Computed values

According to HSE, FrAgSnCl4F2 [C2] has a formation energy of -1.63 eV per atom. At the r²SCAN level, SrPt2GaAl [I-4m2] shows a density of states within about 0.4 eV of the Fermi level of 0.432 states/eV per atom. At the r²SCAN level, Hg2Zn3Se2Te3 [Cm] shows a lattice constant a of 7.524 Å, a lattice constant b of 4.344 Å and a lattice constant c of 17.84 Å. At the BEEF-vdW level, Pd_Au (next to 5 Au, 1 Cu and 5 In) in Au6CuIn3 [R-3] (on 1 of 24 sublattice sites) (remark: doubtful: it includes the strain energy of another functional's geometry) shows a substitution energy of -0.52 eV. At the G0W0+BSE level, Sc2GaF9 [P-3m1] shows a binding energy of the lowest direct exciton of 2.688 eV, an energy of the lowest bright exciton of 9.152 eV and a refractive index at 589 nm with excitons of 1.421. At the r2SCAN+rVV10 level, NiCo2S4 [I41/amd] shows a density of states within about 0.4 eV of the Fermi level of 0.540 states/eV per atom. At the HSE level, the (11-20) surface of RbLiSnCl6 [P312] (13.0 Å film) shows a mean distance to the nearest neighbour of 2.474 Å, a distance between the film's outermost nuclei of 12.93 Å and a shortest distance between two atoms of 2.165 Å. According to LDA, Sc substituting for Pu in PuPd5Al2 [C2/m] (1 in 4) (remark: doubtful: it includes the strain energy of another functional's geometry) has a substitution energy of -1.42 eV. At the mBEEF level, Si_Al (next to 2 As and 2 P) in InAl3P2As2 [P-4m2] (on 1 of 12 sublattice sites) shows a computed widest gap near the Fermi level of 1.552 eV and a computed gap between filled and empty levels of 0.000 eV. According to HISS, S_O (next to 1 Bi and 2 Y) in YBiO4 [P2/c] (on 1 of 16 sublattice sites) (remark: doubtful: the cell isn't fully relaxed) has a computed widest gap near the Fermi level of 2.751 eV and a computed gap between filled and empty levels of 2.751 eV. According to AM05, neutral V_Te in Na6OTe2 [P-3m1] (supercell size: 27 atoms, reference: pure elements) (remark: doubtful: it includes the strain energy of another functional's geometry) has a formation energy of 3.51 eV. At the GGA-PBEsol level, Sc5SeS5 [C2/m] shows a lowest optical phonon at the zone centre (negative if imaginary) of 106.3 cm⁻¹. At the HISS level, Ba7CaPb16 [Pm] shows a volume of 37.8 Å³ per atom. According to r2SCAN+D3(BJ), a 2D sheet of Hf2Zr2TiSe10 [Cm] (1L nanosheet) has an ionization energy of 5.80 eV. According to HSE, Si_W (12-fold site) in A15 W (on 1 of 32 sublattice sites) (remark: doubtful) has a substitution energy of 0.35 eV. At the HISS level, the (11-20) face of ZnMoN2 [P63/mmc] (7.2 Å thick layer) shows an ionization energy of 4.47 eV.